First-principles data

Formula & Symmetry & Case & expt. & Theory & Remark & Result \\
\hline
Ba$_2$CN$_2$BrI & Cm, No. 8 & at a pressure of 6 GPa & - & DFT-LDA & doubtful: the result may owe much to the strain of another method's geometry & computed E$_g$^dir 3.778 eV \\
zinc germanium nitride & R$\bar{3}$m, No. 166 & fixed ZnSiN$_2$ cell & unstrained ZnGeN2 (orthorhombic, Pna21): band gap = 3.3 eV & AM05 & - & computed E$_g$^dir 1.524 eV \\
ordered Al$_{0.25}$In$_{0.75}$N & P$\bar{4}$3m, No. 215 & fixed ScIn$_3$N$_4$ cell & - & HISS & - & computed E$_g$^dir 1.934 eV \\
Ga2BN2P & Imm2 & - & - & HSEsol & - & computed E$_g$^dir 2.323 eV \\
Ge$_2$BiSbSe$_5$ & Cm, No. 8 & +1% [100] uniaxial strain, lateral dimensions fixed & - & evGW@r2SCAN & - & computed E$_g$^dir 0.517 eV \\
wurtzite cadmium sulfide & - & -2% uniaxial strain parallel to [0001] & unstrained CdS (hexagonal, P63mc): band gap = 2.42 eV & HSE06 hybrid DFT & - & computed E$_g$^dir 2.235 eV \\
NaY$_2$AgSe$_4$ & P2/m, No. 10 & -1% uniaxial strain parallel to [010] & - & r2SCAN0 & - & computed E$_g$^dir 3.795 eV; strain energy per atom 0.753 meV atom⁻¹; uniaxial tensile stress (negative in compression) -0.904 GPa \\
LuIn$_6$GaN$_8$ & P3m1, No. 156 & - & - & HSE06 hybrid DFT & - & computed E$_g$^dir 1.130 eV \\
Cd8SeTe7 & P-4m2 & - & - & r2SCAN+D3(BJ)-ATM & - & computed E$_g$^dir 1.123 eV \\
RaAuSeF & P4/nmm, No. 129 & -1.5% biaxial (110) strain at constant perpendicular cell length & - & rSCAN & - & computed E$_g$^dir 0.595 eV \\
NaH$_2$I & P2$_1$/m, No. 11 & - & - & HSE06+D3 & - & computed E$_g$^dir 5.471 eV \\
Ba$_4$P$_2$O & Cmce, No. 64 & +1% biaxial (001) strain at constant perpendicular cell length & - & DFT (PBEsol) & - & computed E$_g$^dir 0.919 eV \\
GaAl$_6$BN$_8$ & F$\bar{4}$3m, No. 216 & - & - & PBE0 & - & computed E$_g$^dir 5.212 eV \\
Rb2TeF4Br2 & I4/mmm & - & - & SCAN0 & - & computed E$_g$^dir 3.904 eV \\
Hf$_3$PtSe$_8$ & P$\bar{3}$m1, No. 164 & - & - & HISS & - & computed E$_g$^dir 1.995 eV \\
cadmium oxide & R3m, No. 160 & - & CdO (rocksalt, Fm-3m): smallest direct gap = 2.3 eV (optical band gap) & r2SCAN meta-GGA & doubtful: the gap is so narrow that the bands may be crossed or inverted & computed E$_g$^dir 0.125 eV \\
K2AgIrCl6 & P-3m1 & +1% uniaxial strain along [1-100], other dimensions held & - & HSE06 hybrid DFT & - & computed E$_g$^dir 3.594 eV; strain energy per atom 0.188 meV atom⁻¹; uniaxial tensile stress (negative in compression) 0.186 GPa \\
magnesium sulfide & P6$_3$/mmc, No. 194 & fixed MgSe cell & - & DFT (PBEsol) & - & computed E$_g$^dir 2.482 eV \\
MgGaAlSeS$_2$Te & P1, No. 1 & biaxially strained by +1.6% in the (001) plane & - & HSE06 hybrid DFT & - & computed E$_g$^dir 2.986 eV; strain energy per atom 1.799 meV atom⁻¹; mean biaxial stress (tension positive) 0.691 GPa \\
Cd$_4$ZnSTe$_4$ & R3m, No. 160 & - & - & PBEsol+D3 & - & computed E$_g$^dir 0.408 eV \\
rock-salt MgSe & Fm-3m & +5.4% shear strain between [110] and [001] & unstrained MgSe (zincblende, F-43m): band gap = 4.0 eV & DFT (PBEsol) & - & computed E$_g$^dir 2.215 eV \\
Mg$_2$HgZn$_3$Se$_6$ & P3m1, No. 156 & - & - & HSEsol & - & computed E$_g$^dir 1.387 eV; directionally averaged hole effective mass (harmonic mean) 0.376 m_0 \\
Cu$_2$PbGeCl$_6$ & R$\bar{3}$, No. 148 & - & - & HSE06 hybrid DFT & doubtful: the cell's symmetry or starting geometry may have kept it from a lower structure & computed E$_g$^dir 3.202 eV \\
AlB$_3$N$_4$ & Cm, No. 8 & - & - & RS-DDH & - & computed E$_g$^dir 4.797 eV \\